Within ωB97X-D3(BJ), the gas-phase transition state en route from WOCl₄ and NH₃ to the addition product W(NH₂)(OH)Cl₄ (singlet-state reaction) is found to have a H-N distance (breaking bond) of 1.58 Å, a H-N Mayer bond order (breaking bond) of 0.20, a W-N distance (forming bond) of 2.15 Å, a W-N Mayer bond order (forming bond) of 0.81, a H-O distance (forming bond) of 1.06 Å and a H-O Mayer bond order (forming bond) of 0.70.
the reactant complex (RC) for the addition reaction MoO₂Br₂ + NH₃ → MoO(NH₂)(OH)Br₂ in the gas phase (singlet state) was studied in ωB97X-D3(BJ), where its H-N distance (bond that the reaction breaks) equals 1.02 Å, its H-N Mayer bond order (bond that the reaction breaks) equals 0.96, its Mo-N distance (bond that the reaction forms) equals 2.29 Å, its Mo-N Mayer bond order (bond that the reaction forms) equals 0.44, its H-O distance (bond that the reaction forms) equals 2.81 Å and its H-O Mayer bond order (bond that the reaction forms) equals 0.00.
Within ωB97X-D3(BJ), the gas-phase reaction Zr(N(CH3)2)4 + HOSiH2OSiH2OH → Zr(OSiH2OSiH2OH)(N(CH3)2)3 + HN(CH3)2 (second reactant: a molecular model of a pair of neighbouring silanols; surface modeled: silica) is found to have a H-N distance (new bond in the second product) of 1.01 Å and a H-N Mayer bond order (new bond in the second product) of 0.98.
Within ωB97X-D3(BJ), the transition state of the gas-phase reaction HN(CH3)2 + cyclo[OSiH2OSiH2] → CH3N(CH3)SiH2OSiH2OH (singlet path; second reactant: a molecular model of a siloxane ring of two Si; surface modeled: silica) is found to have a H-N distance (breaking bond) of 1.06 Å, a H-N Mayer bond order (breaking bond) of 0.82, a Si-O distance (breaking bond) of 2.39 Å, a Si-O Mayer bond order (breaking bond) of 0.28, a H-O distance (forming bond) of 1.64 Å and a H-O Mayer bond order (forming bond) of 0.17.
Within ωB97X-D3(BJ), the gas-phase reaction NH3 + cyclo[OSiH2OSiH2OSiH2OSiH2] → NH2SiH2OSiH2OSiH2OSiH2OH (second reactant: a molecular model of a siloxane ring of four Si; surface modeled: silica) is found to have a H-N distance (reacting bond in the first reactant) of 1.01 Å, a H-N Mayer bond order (reacting bond in the first reactant) of 1.00, a Si-O distance (reacting bond in the second reactant) of 1.63 Å, a Si-O Mayer bond order (reacting bond in the second reactant) of 1.12 and a Hirshfeld charge on the Si at the reaction site in the second reactant of 0.5 e.
Within ωB97X-D3(BJ), the transition state of the gas-phase reaction Si(CH3)2(N(CH3)2)2 + Si(OH)(CH3)(OSiH3)2 → Si(CH3)(OSiH3)2(OSi(CH3)2(N(CH3)2)) + HN(CH3)2 (singlet path; second reactant: a molecular model of a silanol beside a methyl; surface modeled: a low-k organosilicate) is found to have a H-N distance (forming bond) of 1.04 Å and a H-N Mayer bond order (forming bond) of 0.84.
the reactant complex of the gas-phase reaction MoO2Br2 + cyclo[NHSiH2NHSiH2] → MoO(cyclo[NSiH2NHSiH2])(OH)Br2 (singlet; second reactant: a molecular model of a silazane ring of two Si; surface modeled: silicon nitride) was studied in ωB97X-D3(BJ), where its H-N distance (bond that the reaction breaks) equals 1.01 Å, its H-N Mayer bond order (bond that the reaction breaks) equals 0.91, its Mo-N distance (bond that the reaction forms) equals 2.23 Å, its Mo-N Mayer bond order (bond that the reaction forms) equals 0.46, its H-O distance (bond that the reaction forms) equals 2.90 Å and its H-O Mayer bond order (bond that the reaction forms) equals 0.00.
the transition state of the gas-phase reaction Si(CH3)2(N(CH3)2)2 + cyclo[NHSiH2NHSiH2] → Si(CH3)2(N(CH3)2)(cyclo[NSiH2NHSiH2]) + HN(CH3)2 (singlet path; second reactant: a molecular model of a silazane ring of two Si; surface modeled: silicon nitride) was studied in ωB97X-D3(BJ), where its H-N distance (forming bond) equals 1.07 Å and its H-N Mayer bond order (forming bond) equals 0.78.
the reactant complex (RC) for the addition reaction MoO₂Cl₂ + NH₃ → MoO(NH₂)(OH)Cl₂ in the gas phase (singlet state) was studied in ωB97X-D3(BJ), where its H-N distance (bond that the reaction breaks) equals 1.02 Å, its H-N Mayer bond order (bond that the reaction breaks) equals 0.96, its Mo-N distance (bond that the reaction forms) equals 2.29 Å, its Mo-N Mayer bond order (bond that the reaction forms) equals 0.44, its H-O distance (bond that the reaction forms) equals 2.81 Å and its H-O Mayer bond order (bond that the reaction forms) equals 0.00.
Within ωB97X-D3(BJ), the homogeneous gas reaction MoO₂Br₂ + NH₃ → Mo(NH₂O)(OH)Br₂ (addition route) is found to have a H-N distance (broken bond, in the product) of 3.88 Å, a H-N Mayer bond order (broken bond, in the product) of 0.00, a H-O distance (new bond in the product) of 0.97 Å, a H-O Mayer bond order (new bond in the product) of 0.93, a N-O distance (new bond in the product) of 1.41 Å and a N-O Mayer bond order (new bond in the product) of 0.95.
Within ωB97X-D3(BJ), the product complex of the gas-phase reaction Si(CH3)2(N(CH3)2)2 + cyclo[NHSiH2NHSiH2] → Si(CH3)2(N(CH3)2)(cyclo[NSiH2NHSiH2]) + HN(CH3)2 (singlet; second reactant: a molecular model of a silazane ring of two Si; surface modeled: silicon nitride) is found to have a H-N distance (bond that the reaction forms) of 1.03 Å and a H-N Mayer bond order (bond that the reaction forms) of 0.91.
the transition state of the gas-phase reaction Si(CH3)3(N(CH3)2) + Si(OH)(OSiH3)3 → Si(CH3)3(OSi(OSiH3)3) + HN(CH3)2 (singlet path; second reactant: a molecular model of a lone silanol; surface modeled: silica) was studied in ωB97X-D3(BJ), where its H-N distance (forming bond) equals 1.04 Å and its H-N Mayer bond order (forming bond) equals 0.84.
the pre-reactive complex in the gas-phase reaction of C₆H₅NH₂ with Si(OH)(OSiH₃)₃ to give H₂O and Si(OSiH₃)₃(NHC₆H₅) (singlet; second reactant: a molecular model of a lone silanol; surface modeled: silica) was studied in ωB97X-D3(BJ), where its H-N distance (bond that the reaction breaks) equals 1.01 Å, its H-N Mayer bond order (bond that the reaction breaks) equals 0.95, its Si-O distance (bond that the reaction breaks) equals 1.64 Å, its Si-O Mayer bond order (bond that the reaction breaks) equals 1.28, its H-O distance (bond that the reaction forms) equals 2.23 Å and its H-O Mayer bond order (bond that the reaction forms) equals 0.00.
Within ωB97X-D3(BJ), the gas-phase protolysis MnCp2 + N2H4 → Mn(NH2NH)Cp + CpH is found to have a H-N distance (reacting bond in the second reactant) of 1.02 Å and a H-N Mayer bond order (reacting bond in the second reactant) of 0.99.
Within ωB97X-D3(BJ), the homogeneous gas reaction WO₂Cl₂ + NH₃ → W(NH₂O)(OH)Cl₂ (addition route) is found to have a H-N distance (broken bond, in the product) of 3.90 Å, a H-N Mayer bond order (broken bond, in the product) of 0.00, a H-O distance (new bond in the product) of 0.97 Å, a H-O Mayer bond order (new bond in the product) of 0.93, a N-O distance (new bond in the product) of 1.42 Å and a N-O Mayer bond order (new bond in the product) of 0.95.
the transition-state structure for vapor-phase formation of NH₃ and Si(OSiH₃)₃(NHC₆H₅) from C₆H₅NH₂ and Si(NH₂)(OSiH₃)₃ (singlet path; second reactant: a molecular model of an amino group on oxide; surface modeled: silicon oxynitride) was studied in ωB97X-D3(BJ), where its H-N distance (breaking bond) equals 1.22 Å, its H-N Mayer bond order (breaking bond) equals 0.49, its Si-N distance (breaking bond) equals 1.90 Å, its Si-N Mayer bond order (breaking bond) equals 0.99, its H-N distance (forming bond) equals 1.38 Å and its H-N Mayer bond order (forming bond) equals 0.39.
the gas-phase reaction Mo(cyclo[CH2CHCHCHCHCHCH])(CO)2 + Si(NH2)4 → MoH(cyclo[CH2CHCHCHCHCHCH])(NHSi(NH2)3)(CO)2 (second reactant: a molecular model of an amino group; surface modeled: silicon nitride) was studied in ωB97X-D3(BJ), where its H-N distance (broken bond, in the product) equals 3.56 Å, its H-N Mayer bond order (broken bond, in the product) equals 0.00, its Mo-H distance (new bond in the product) equals 1.69 Å, its Mo-H Mayer bond order (new bond in the product) equals 0.80, its Mo-N distance (new bond in the product) equals 2.13 Å and its Mo-N Mayer bond order (new bond in the product) equals 0.76.
Within ωB97X-D3(BJ), the reactant complex of the gas-phase addition MoO2Br2 + N2H4 → MoO(NH2NH)(OH)Br2 (singlet) is found to have a H-N distance (bond that the reaction breaks) of 1.02 Å, a H-N Mayer bond order (bond that the reaction breaks) of 0.98, a Mo-N distance (bond that the reaction forms) of 2.26 Å, a Mo-N Mayer bond order (bond that the reaction forms) of 0.53, a H-O distance (bond that the reaction forms) of 2.53 Å and a H-O Mayer bond order (bond that the reaction forms) of 0.00.
the product complex of the gas-phase protolysis Cu(iPr-amd) + HCl → CuCl + HiPr-amd (singlet; HiPr-amd: N,N'-diisopropylacetamidine, iPr-amd: N,N'-diisopropylacetamidinate) was studied in ωB97X-D3(BJ), where its H-N distance (bond that the reaction forms) equals 1.01 Å and its H-N Mayer bond order (bond that the reaction forms) equals 0.98.
Within ωB97X-D3(BJ), the gas-phase reaction Ru(cyclo[CHCHCHCHN])(EtCp) + Si(OH)(NH2)3 → Ru(OSi(NH2)3)(EtCp) + cyclo[CHCHCHCHNH] (second reactant: a molecular model of a silanol on nitride; surface modeled: silicon nitride) is found to have a H-N distance (new bond in the second product) of 1.00 Å and a H-N Mayer bond order (new bond in the second product) of 0.99.
the transition state of the gas-phase reaction MoO2Br2 + SiH3NHSiH3 → MoO(N(SiH3)2)(OH)Br2 (singlet path; second reactant: a molecular model of an imide bridge; surface modeled: silicon nitride) was studied in ωB97X-D3(BJ), where its H-N distance (breaking bond) equals 1.41 Å, its H-N Mayer bond order (breaking bond) equals 0.28, its Mo-N distance (forming bond) equals 2.17 Å, its Mo-N Mayer bond order (forming bond) equals 0.65, its H-O distance (forming bond) equals 1.12 Å and its H-O Mayer bond order (forming bond) equals 0.61.
the reactant complex of the gas-phase reaction Mo(MeCp)(CO)(NO) + cyclo[NHSiH2NHSiH2] → MoH(cyclo[NSiH2NHSiH2])(MeCp)(CO)(NO) (singlet; second reactant: a molecular model of a silazane ring of two Si; surface modeled: silicon nitride) was studied in ωB97X-D3(BJ), where its H-N distance (bond that the reaction breaks) equals 1.00 Å, its H-N Mayer bond order (bond that the reaction breaks) equals 0.95, its Mo-H distance (bond that the reaction forms) equals 4.12 Å, its Mo-H Mayer bond order (bond that the reaction forms) equals 0.00, its Mo-N distance (bond that the reaction forms) equals 3.60 Å and its Mo-N Mayer bond order (bond that the reaction forms) equals 0.00.
Within ωB97X-D3(BJ), the gas-phase reaction HN(CH3)2 + Si(NH2)4 → NH3 + Si(NH2)3(N(CH3)2) (second reactant: a molecular model of an amino group; surface modeled: silicon nitride) is found to have a H-N distance (reacting bond in the first reactant) of 1.01 Å, a H-N Mayer bond order (reacting bond in the first reactant) of 0.98, a Si-N distance (reacting bond in the second reactant) of 1.72 Å, a Si-N Mayer bond order (reacting bond in the second reactant) of 1.18 and a Hirshfeld charge on the Si in the second reactant of 0.46 e.
the product complex of the gas-phase protolysis Cu(Me-amd) + HI → CuI + HMe-amd (singlet; HMe-amd: N,N'-dimethylacetamidine, Me-amd: N,N'-dimethylacetamidinate) was studied in ωB97X-D3(BJ), where its H-N distance (bond that the reaction forms) equals 1.00 Å and its H-N Mayer bond order (bond that the reaction forms) equals 0.98.